(11-1)-oriented lead pyrotantalate surface (P2/c) | r2SCAN | surface formation energy: 0.7 J m-2
Sr8CrSn7O24 (P-1), (110) surface | r2SCAN (remark: may be polar) | surface formation energy: 1.4 J m-2
(100)-oriented Sn4RhY4 surface (C2/m) | r2SCAN | surface formation energy: 1.1 J m-2
(10-11)-oriented cesium magnesium triiodide surface (P6_3/mmc) | r2SCAN+rVV10 | surface formation energy: 0.2 J m-2
MgPdIn (F-43m), (111) surface | r2SCAN | surface formation energy: 0.8 J m-2
(130)-oriented IrRhO4 surface (Cmmm) | r2SCAN | surface formation energy: 1.9 J m-2
(102)-oriented scandium orthoaluminate perovskite surface | r2SCAN | surface formation energy: 1.8 J m-2
(111)-oriented B2 PdLu surface | r2SCAN+rVV10 | surface formation energy: 1.6 J m-2
(130)-oriented Hf2ThN4 surface (Cmcm) | r2SCAN | surface formation energy: 1.3 J m-2
(10-10)-oriented Sc3Ag4YS8 surface (P3m1) | r2SCAN | surface formation energy: 0.6 J m-2
(111)-oriented Ca2RbCl5 surface (C2/m) | r2SCAN+rVV10 | surface formation energy: 0.2 J m-2
(11-1)-oriented Te7O6F30 surface (P-1) | r2SCAN+rVV10 | surface formation energy: 0.1 J m-2